Calculated properties

With DFT (r2SCAN), we obtain for Mg5Zn [R32] a formation energy of 0.01 eV/atom.
With DFT (r2SCAN), we obtain for a (010)-oriented surface of SrAuGa2Sn [Imm2] (9.3-Å-thick slab) a work function of 3.85 eV.
Calculations on the point defect Al_Ni (6-fold site) in ScNi5 [P6/mmm] (10% Al substitution) with DFT (r2SCAN) yield a lattice constant a of 4.772 Å, a lattice constant c of 3.894 Å, a mean distance from the doped site to its 6 nearest neighbours of 2.393 Å and a change in volume per atom of 2.343 %.
Calculations on Cu2HgSnSe3Te [Cm] with DFT (PBEsol) yield a volume of 25.5 Å³/atom.
Calculations on the point defect I_S in platinum(II) sulfide (PtS) [P4_2/m] (site fraction 1/16) with DFT (PBEsol) yield a substitution energy of 2.15 eV.
Calculations on In4Al7GeP12 [P1] (far configuration) with r2SCANh (remark: doubtful: it includes the strain energy of another functional's geometry) yield an interaction energy of the pair (negative for attraction) of -0.239 eV.
Calculations on a (10-10)-oriented surface of Co5Al [P-62m] (3.7-Å-thick slab) with hybrid DFT (HSE06) yield a computed band gap of 0.00 eV.
With DFT (r2SCAN), we obtain for the neutral point defect Y_i in YRhPt2 [P4/mmm] (simulation box of 32 atoms) (remark: doubtful: the cell, or its vacuum, may be too small for this result) a density of states within about 0.4 eV of the Fermi level of 0.703 states/eV per atom.
With SevenNet-0 (machine-learned potential), we obtain for a (010)-oriented surface of Fe2CoPt3 [Cmmm] (5.7-Å-thick slab) a surface energy of 1.75 J/m2.
With DFT (PBEsol), we obtain for Ag substituting for Hg in BeHgS2 [P-4m2] (1 in 8) a substitution energy of 0.61 eV.
With hybrid DFT (HSE06), we obtain for Co substituting for Hf in HfO2 [P42/nmc] (25% Co) a lattice constant a of 3.537 Å, a lattice constant c of 5.213 Å, a mean distance from the doped site to its 4 nearest neighbours of 1.801 Å and a change in volume per atom of -1.670 %.
With SOGGA, we obtain for a two-dimensional (2D) nanosheet of In4Ga2Te3Se3 [Cm] (layer count 1) (remark: doubtful) an electron affinity of 4.15 eV.
Calculations on W4Sn2TeS7Se4 [P1] with rev-vdW-DF2 yield a mean distance from Te to its 3 nearest neighbours of 2.920 Å.
Calculations on RbTlClBr [P4/mmm] with DFT (r2SCAN) yield a lattice constant a of 4.735 Å and a lattice constant c of 6.615 Å.
Calculations on the (10-10) surface of MgRh2 [P63/mmc] (8.8 Å film) with r2SCAN+rVV10 yield a density of states within about 0.2 eV of the Fermi level of 0.785 states/eV per atom.
With DFT (r2SCAN), we obtain for the neutral point defect Nb_Zn in NbRh2Zn [I4/mmm] (32-atom supercell, referenced to the pure elements) a formation energy of 1.18 eV.
With DFT (PBEsol), we obtain for the point defect Zn_Ni (6-fold site) in CaCu5-type lanthanum pentanickel (6.67% Zn substitution) (remark: doubtful: the average over energy may be far from the value at the Fermi level itself, and can even change the other way) a density of states within about 0.4 eV of the Fermi level of 1.065 states/eV per atom.
With MACE-MPA-0 (machine-learned potential), we obtain for the (010) surface of TbIr2B2 [Fddd] (9.2 Å film) a surface energy of 1.83 J/m2.
With SCAN0, we obtain for In2BiSbO8 [Immm] a computed band gap of 2.21 eV.
With hybrid DFT (HSE06), we obtain for a (100)-oriented surface of La2Pd2Sn [P4/mbm] (3.9-Å-thick slab) (remark: doubtful) a density of states within about 0.2 eV of the Fermi level of 0.713 states/eV per atom.
With DFT (r2SCAN), we obtain for Fe8CoPt5Ni2 [C2/m] (middle dopant pair) a density of states within about 0.4 eV of the Fermi level of 0.639 states/eV per atom, a spin polarisation near the Fermi level of -57.41 %, a net spin moment of the cell of 58.98 μB, a largest spin moment on one atom of 3.236 μB and an interaction energy of the pair (negative for attraction) of -0.083 eV.
Calculations on a neutral Nb vacancy (site 1 of 5) in TaNb14Sb [P4/mmm] (32-atom cell) with AM05 yield a density of states within about 0.4 eV of the Fermi level of 1.151 states/eV per atom.
With DFT (r2SCAN), we obtain for the neutral point defect Fe_Mo (8-fold site) in V4Mo3Fe [P4/mmm] (simulation box of 32 atoms) (remark: doubtful) a density of states within about 0.4 eV of the Fermi level of 0.695 states/eV per atom, a spin polarisation near the Fermi level of 13.85 %, a net spin moment of the cell of 2.844 μB and a largest spin moment on one atom of 2.495 μB.
Calculations on the neutral point defect Ti_Hf in Hf2TiPt9 [P4/mmm] (24-atom supercell, referenced to the pure elements) with PET-MAD-S 1.6 (machine-learned potential) yield a formation energy of 1.00 eV.
With DFT (r2SCAN), we obtain for a (010) film of Co5Pt6Cu (about 11 Å thick ({110} on the underlying tetragonal axes), with Ni for the outermost Co) (remark: doubtful: the cell isn't fully relaxed) a work function of 5.22 eV.
Calculations on Zn substituting for B in AgBGeO4 [I-4] (1 in 4) with DFT (LDA) (remark: doubtful) yield a net spin moment of the cell of 0.088 μB and a largest spin moment on one atom of 0.011 μB.
With hybrid DFT (HSE06), we obtain for PtCuAl6 [Pmmm] a density of states within about 0.4 eV of the Fermi level of 0.294 states/eV per atom, a shear modulus (Hill average) of 50.01 GPa, a Young's modulus (Hill average) of 129.9 GPa and a Poisson's ratio (Hill average) of 0.299.
Calculations on the point defect As_Pb in α-lead(II) oxide (site fraction 1/16) with rev-vdW-DF2 (remark: doubtful) yield a substitution energy of 1.24 eV.
With AM05, we obtain for SrAl2TiO6 [C2/c] (remark: doubtful) a hole mass (harmonic mean over directions) of 3.944 m_e.
With DFT (r2SCAN), we obtain for the point defect S_O in Sr2ZrAlO6 [I4/mmm] (site fraction 1/18) a lattice constant a of 5.600 Å, a lattice constant c of 8.349 Å, a mean distance from the doped site to its 2 nearest neighbours of 2.434 Å and a change in volume per atom of 4.951 %.
With HISS, we obtain for the point defect Re_Nb in wolframite-type scandium niobate (site fraction 1/4) a computed gap between filled and empty levels of 2.629 eV, a net spin moment of the cell of 2 μB and a largest spin moment on one atom of 1.099 μB.
With optB88-vdW, we obtain for Co2PtNi2Al5 [P4/mmm] (remark: doubtful: it includes the strain energy of another functional's geometry) a formation energy of -0.67 eV/atom.